{"compound": "HNMe2 adsorbed on Ge(100)-(2×1), with one SH and one H on each dimer, and every SH on the same side of the row", "system": "molecular adsorbate, areal density 0.78 nm⁻²", "method": "ωB97M-V//r²SCAN+rVV10", "remark": "not checked against measurements; at best metastable, as a reacted form is lower in r2SCAN+rVV10", "energy of adsorption, negative when adsorption is favorable [eV]": -0.44}
{"compound": "(CH₃)₂NNH₂ on F/Ru(0001) at an F precoverage of 11.8 atoms/nm²", "system": "1.02 nm² surface supercell", "method": "optB88-vdW//rev-vdW-DF2", "remark": "the same calculation in rev-vdW-DF2 missed its lab check on clean surfaces", "E_ad (negative = bound) [eV]": -2.32, "change in E_ads with respect to the pristine surface (positive = less strongly bound) [eV]": -0.51}
{"compound": "Si(OEt)4 adsorbed on a free monolayer of MoS2, with one top S in 16 missing", "system": "molecular adsorbate, areal density 0.72 nm⁻²", "method": "rev-vdW-DF2//r²SCAN+rVV10", "remark": "not checked against measurements", "energy of adsorption, negative when adsorption is favorable [eV]": -0.74}
{"compound": "SiH₃Cl adsorbed on the F-precovered (16.9 nm⁻²), Si-terminated (112) surface of tetragonal WSi₂", "system": "1.24 nm² surface supercell", "method": "optB88-vdW//rev-vdW-DF2", "remark": "the same calculation in rev-vdW-DF2 missed its lab check on clean surfaces; the surface itself rearranges; the layer has a lower arrangement that the search missed; may include a further rebuilding of the surface", "E_ad (negative = bound) [eV]": -0.37, "change in E_ads with respect to the pristine surface (positive = less strongly bound) [eV]": 0.02}
{"compound": "Ru(EtCp)2 adsorbed on chlorinated rutile TiO2(110), with 2.6 terminal Cl and 2.6 bridging Cl per nm²", "system": "molecular adsorbate, areal density 0.87 nm⁻²", "method": "RPBE-D3//r²SCAN+rVV10", "remark": "not checked against measurements; its spin isn't that in which it was relaxed; the gap nearly closes, so it's sensitive to the cell and method; depends on the slab's thickness", "energy of adsorption, negative when adsorption is favorable [eV]": -1.14}
{"compound": "SiH₃Cl adsorbed at Co/Si-terminated CoSi(100) with 0.6 nm⁻² of pre-adsorbed iPr-dad", "system": "1.56 nm² cell, iPr-dad: 1,4-diisopropyl-1,4-diazabutadiene", "method": "rev-vdW-DF2", "remark": "this method missed its lab check on clean surfaces; it may split as it lands", "E_ad (negative = bound) [eV]": -1.74}
{"compound": "CO on Al/Ni-terminated NiAl(110) with 12.8 preadsorbed Al atoms/nm²", "system": "0.94 nm² surface supercell", "method": "r²SCAN+rVV10//rev-vdW-DF2", "remark": "the same calculation in rev-vdW-DF2 missed its lab check on clean surfaces; the surface itself rearranges", "E_ad (negative = bound) [eV]": -0.75, "change in E_ads with respect to the pristine surface (positive = less strongly bound) [eV]": 0.72}
{"compound": "SiH3N(CH3)2 adsorbed on Si-terminated CoSi2(111) precovered with 3.4 acac per nm²", "system": "1.49 nm² cell, acac: acetylacetonate", "method": "RPBE//rev-vdW-DF2", "remark": "the same calculation in rev-vdW-DF2 missed its lab check on clean surfaces; the surface itself rearranges; the layer rearranges into a lower form than its reference; an adsorbed state may be short-lived; it may split as it lands; the layer has a lower arrangement that the search missed", "E_ad (negative = bound) [eV]": 0.16}
{"compound": "SiI2 adsorbed on Si-terminated Mo3Si(110) precovered with 5.9 O per nm²", "system": "1.35 nm² cell", "method": "optB88-vdW//rev-vdW-DF2", "remark": "the same calculation in rev-vdW-DF2 missed its lab check on clean surfaces; the layer rearranges into a higher form than its reference, and a lower one may exist; an adsorbed state may be short-lived", "E_ad (negative = bound) [eV]": -2.29, "change in E_ads with respect to the pristine surface (positive = less strongly bound) [eV]": 0.61}
{"compound": "MoO₂Cl₂ on Si/Mo(321) at an Si precoverage of 5.4 atoms/nm²", "system": "1.11 nm² surface supercell", "method": "optB88-vdW//rev-vdW-DF2", "remark": "the same calculation in rev-vdW-DF2 missed its lab check on clean surfaces; it may split as it lands", "E_ad (negative = bound) [eV]": -3.88}
{"compound": "TiI₄ adsorbed on the clean m-ZrO₂(1̄11) surface", "system": "molecular adsorbate, areal density 0.75 nm⁻²", "method": "HSE06-D3//r²SCAN+rVV10", "remark": "not checked against measurements; at best metastable, as a reacted form is lower in r2SCAN+rVV10", "energy of adsorption, negative when adsorption is favorable [eV]": -4.02}
{"compound": "HI adsorbed on Ir(111) precovered with 7.8 CO per nm²", "system": "1.03 nm² cell", "method": "RPBE//rev-vdW-DF2", "remark": "the same calculation in rev-vdW-DF2 missed its lab check on clean surfaces; the layer rearranges into a higher form than its reference, and a lower one may exist; an adsorbed state may be short-lived", "E_ad (negative = bound) [eV]": 0.71, "change in E_ads with respect to the pristine surface (positive = less strongly bound) [eV]": 0.79}
{"compound": "CO adsorbed on a β-Si₃N₄(101̄0) surface terminated with 4.5 NH₂ nm⁻² and 4.5 NH nm⁻²", "system": "molecular adsorbate, areal density 0.76 nm⁻²", "method": "r²SCAN+rVV10", "remark": "not checked against measurements", "energy of adsorption, negative when adsorption is favorable [eV]": -0.20}
{"compound": "SiH₂I₂ on the unhydroxylated clean wz-ZnO(101̄0) surface", "system": "molecular adsorbate, areal density 0.75 nm⁻²", "method": "rev-vdW-DF2//r²SCAN+rVV10", "remark": "not checked against measurements; at best metastable, as a reacted form is lower in r2SCAN+rVV10", "energy of adsorption, negative when adsorption is favorable [eV]": -0.93}
{"compound": "CH₃CH₂CH₂CH₃ adsorbate on the Al/Ru-terminated RuAl(110) facet", "method": "rev-vdW-DF2", "remark": "this method missed its lab check", "E_ad (negative = bound) [eV]": -0.65, "formation energy with CH₄(g) and H₂(g) as reference states [eV]": 1.31}
{"compound": "N₂H₄ adsorbed on the Rh(211) surface with 1.7 preadsorbed EtCp ligands per nm²", "system": "1.78 nm² surface supercell", "method": "r²SCAN+rVV10//rev-vdW-DF2", "remark": "the same calculation in rev-vdW-DF2 missed its lab check on clean surfaces; the slab's lower magnetic state isn't used", "E_ad (negative = bound) [eV]": -1.63}
{"compound": "cyclo[CH₂CH₂CH₂CH₂CH₂CH₂CHCH] adsorbate on the Al/Cu-terminated (101) surface of the θ phase of CuAl₂", "method": "optB88-vdW//rev-vdW-DF2", "remark": "the same calculation in rev-vdW-DF2 missed its lab check", "E_ad (negative = bound) [eV]": -0.78, "formation energy with CH₄(g) and H₂(g) as reference states [eV]": 6.05}
{"compound": "HNMe2 adsorbed on bare tetragonal SrTiO3(001), SrO-ended", "system": "molecular adsorbate, areal density 0.83 nm⁻²", "method": "RPBE-D3//r²SCAN+rVV10", "remark": "the real surface's reconstruction is left out", "energy of adsorption, negative when adsorption is favorable [eV]": -0.85}
{"compound": "aniline adsorbed on bare amorphous HfO2", "system": "molecular adsorbate, areal density 0.84 nm⁻²", "method": "ωB97M-V//r²SCAN+rVV10", "remark": "not checked against measurements; one small patch, and a learned potential made the glass", "energy of adsorption, negative when adsorption is favorable [eV]": -2.27}
{"compound": "SiH₂I₂ adsorbed on Si-terminated PtSi(011) (axes b < a < c) precovered with 17.7 Pt per nm²", "system": "1.58 nm² surface supercell", "method": "RPBE//rev-vdW-DF2", "remark": "the same calculation in rev-vdW-DF2 missed its lab check on clean surfaces; an adsorbed state may be short-lived; it may split as it lands", "E_ad (negative = bound) [eV]": -0.01, "change in E_ads with respect to the pristine surface (positive = less strongly bound) [eV]": -0.30}
{"compound": "Ti(NMe2)4 adsorbed on Si(110), with one H on each top Si atom", "system": "coverage 0.80 per nm², intact", "method": "ωB97M-V//r²SCAN+rVV10", "remark": "not checked against measurements", "energy of adsorption, negative when adsorption is favorable [eV]": -0.67}
{"compound": "SiCl₄ on Ru/Si-terminated RuSi(110) (CsCl type) with 12.3 F/nm² precoverage", "system": "0.97 nm² surface supercell", "method": "rev-vdW-DF2", "remark": "this method missed its lab check on clean surfaces; the surface itself rearranges; the layer rearranges into a lower form than its reference; an adsorbed state may be short-lived; the layer has a lower arrangement that the search missed; may include a further rebuilding of the surface", "E_ad (negative = bound) [eV]": -0.34, "change in E_ads with respect to the pristine surface (positive = less strongly bound) [eV]": 0.08}
{"compound": "SiH3(NMe2) adsorbed on GaAs(110), with one OH on each top Ga and one H on each top As", "system": "coverage 0.74 per nm², intact", "method": "HSE06-D3//r²SCAN+rVV10", "remark": "not checked against measurements; the surface is metastable, as it has a lower form; a bond of the surface opens", "energy of adsorption, negative when adsorption is favorable [eV]": -0.72}
{"compound": "SiH3N(CH3)2 adsorbed on Si-terminated MnP-type RhSi(011) (axes b < a < c) precovered with 3.8 N(CH3)2 per nm²", "system": "1.58 nm² surface supercell", "method": "optB88-vdW//rev-vdW-DF2", "remark": "the same calculation in rev-vdW-DF2 missed its lab check on clean surfaces; an adsorbed state may be short-lived; it may split as it lands", "E_ad (negative = bound) [eV]": -0.51}
{"compound": "CF4 adsorbed on fluorinated bixbyite In2O3(111), with 3.4 bridging F per nm²", "system": "coverage 0.56 per nm², intact", "method": "ωB97M-V//r²SCAN+rVV10", "remark": "not checked against measurements", "energy of adsorption, negative when adsorption is favorable [eV]": -0.39}